Computed values

Al(CH3)I2 adsorbed on Al-terminated D023-ZrAl3(110) was studied in optB88-vdW//rev-vdW-DF2 (remark: the same calculation in rev-vdW-DF2 missed its lab check on binding energies; some starts fell apart, so it may be short-lived), where its ΔG_ads (harmonic approximation, 200 °C, 10 Pa) equals -0.57 eV, its ΔG_ads (harmonic approximation, 300 °C, 10 Pa) equals -0.28 eV and its ΔG_ads (harmonic approximation, 400 °C, 10 Pa) equals -0.01 eV.

Within r2SCAN+rVV10//rev-vdW-DF2, SiCl3CH3* on TiSi2(131) (C54 phase, Si/Ti termination, cell with a < b < c) (remark: the same calculation in rev-vdW-DF2 missed its lab check on binding energies) is found to have a ΔG_ads (harmonic approximation, 200 °C, 10 Pa) of 0.22 eV, a ΔG_ads (harmonic approximation, 300 °C, 10 Pa) of 0.47 eV and a ΔG_ads (harmonic approximation, 400 °C, 10 Pa) of 0.70 eV.

Within r2SCAN+rVV10//rev-vdW-DF2, CH3CHCHC(CH3)O adsorbed on Al/Ru-terminated RuAl(110) (remark: the same calculation in rev-vdW-DF2 missed its lab check on binding energies; the slab's lower magnetic state isn't used) is found to have a ΔG_ads (harmonic approximation, 200 °C, 10 Pa) of -1.20 eV, a ΔG_ads (harmonic approximation, 300 °C, 10 Pa) of -0.89 eV and a ΔG_ads (harmonic approximation, 400 °C, 10 Pa) of -0.59 eV.

Within rev-vdW-DF2, CH3 adsorbed on Ir(100) (remark: this method missed its lab check on binding energies) is found to have a ΔG_ads (harmonic approximation, 200 °C, 10 Pa) of -1.13 eV, a ΔG_ads (harmonic approximation, 300 °C, 10 Pa) of -0.88 eV and a ΔG_ads (harmonic approximation, 400 °C, 10 Pa) of -0.64 eV.

Within r2SCAN+rVV10//rev-vdW-DF2, Al(N(CH3)2)2(iPr-amd) adsorbed on Al-terminated Ni2Al3(10-11) (iPr-amd: N,N'-diisopropylacetamidinate) (remark: the same calculation in rev-vdW-DF2 missed its lab check on binding energies) is found to have a ΔG_ads (harmonic approximation, 200 °C, 10 Pa) of -0.87 eV, a ΔG_ads (harmonic approximation, 300 °C, 10 Pa) of -0.49 eV and a ΔG_ads (harmonic approximation, 400 °C, 10 Pa) of -0.12 eV.

Within r2SCAN+rVV10//rev-vdW-DF2, MoOI3 adsorbed on Mo/Si-terminated tetragonal MoSi2(110) (remark: the same calculation in rev-vdW-DF2 missed its lab check on binding energies) is found to have a ΔG_ads (harmonic approximation, 200 °C, 10 Pa) of -3.99 eV, a ΔG_ads (harmonic approximation, 300 °C, 10 Pa) of -3.67 eV and a ΔG_ads (harmonic approximation, 400 °C, 10 Pa) of -3.36 eV.

adsorbed CuI on the Al/Cu-terminated (001) facet of the η2 phase of CuAl (lattice parameters a > c > b) was studied in rev-vdW-DF2 (remark: this method missed its lab check on binding energies), where its ΔG_ads (harmonic approximation, 200 °C, 10 Pa) equals -2.08 eV, its ΔG_ads (harmonic approximation, 300 °C, 10 Pa) equals -1.84 eV and its ΔG_ads (harmonic approximation, 400 °C, 10 Pa) equals -1.60 eV.

Within rev-vdW-DF2, AlH(N(CH3)2)2 adsorbed on Al/Cu-terminated θ-CuAl2(101) (remark: this method missed its lab check on binding energies) is found to have a ΔG_ads (harmonic approximation, 200 °C, 10 Pa) of -0.79 eV, a ΔG_ads (harmonic approximation, 300 °C, 10 Pa) of -0.48 eV and a ΔG_ads (harmonic approximation, 400 °C, 10 Pa) of -0.17 eV.

Within RPBE//rev-vdW-DF2, SiH2I2 adsorbed on the (010) surface of ScSi with mixed Sc/Si termination (lattice parameters c < a < b) (remark: the same calculation in rev-vdW-DF2 missed its lab check on binding energies; an adsorbate has partly split; some starts fell apart, so it may be short-lived) is found to have a ΔG_ads (harmonic approximation, 200 °C, 10 Pa) of -1.00 eV, a ΔG_ads (harmonic approximation, 300 °C, 10 Pa) of -0.74 eV and a ΔG_ads (harmonic approximation, 400 °C, 10 Pa) of -0.49 eV.

Within r2SCAN+rVV10//rev-vdW-DF2, NiCl2(ads) on the mixed Ni–Si termination of NiSi(010) (unit cell edges b < a < c) (remark: the same calculation in rev-vdW-DF2 missed its lab check on binding energies; some starts fell apart, so it may be short-lived) is found to have a ΔG_ads (harmonic approximation, 200 °C, 10 Pa) of -2.41 eV, a ΔG_ads (harmonic approximation, 300 °C, 10 Pa) of -2.14 eV and a ΔG_ads (harmonic approximation, 400 °C, 10 Pa) of -1.88 eV.

Within optB88-vdW//rev-vdW-DF2, CH3F on the (100) surface of rhodium (remark: the same calculation in rev-vdW-DF2 missed its lab check on binding energies) is found to have a ΔG_ads (harmonic approximation, 200 °C, 10 Pa) of 0.68 eV, a ΔG_ads (harmonic approximation, 300 °C, 10 Pa) of 0.87 eV and a ΔG_ads (harmonic approximation, 400 °C, 10 Pa) of 1.06 eV.

Within RPBE//rev-vdW-DF2, TiCl4 on the Si/Ti-terminated (0001) surface of Ti5Si3 (remark: the same calculation in rev-vdW-DF2 missed its lab check on binding energies; the program warned about an electronic state) is found to have a ΔG_ads (harmonic approximation, 200 °C, 10 Pa) of -0.06 eV, a ΔG_ads (harmonic approximation, 300 °C, 10 Pa) of 0.20 eV and a ΔG_ads (harmonic approximation, 400 °C, 10 Pa) of 0.46 eV.